compound; space group; theory; average Bader volume of La [Å^3]; average Bader volume of Ta [Å^3]; average Bader volume of Ir [Å^3]
IrTaLa; P4/nmm; DFT (r2SCAN); 24.8; 15.7; 30.7